First-principles data

1. iron(III) tantalate(011) slab (Cm, #8): r²SCAN (remark: may be polar) specific surface energy 0.76 J/m²
2. VNiSi(112) slab (Pnma, #62): r²SCAN specific surface energy 2.29 J/m²
3. TiCo2Be (P4/mmm), (001) surface: r²SCAN specific surface energy 2.63 J/m²
4. iron monoaluminide(010) slab (P21/m, #11): r²SCAN specific surface energy 1.66 J/m²